Simulation summary

Calculations on Zn5Rh3 in I4/mmm with DFT-r2SCAN yield a CIELAB lightness L* of 80, an a* value of 1, a CIELAB b* (+ yellow, − blue) of 6 and a CIELAB chroma C* of 6.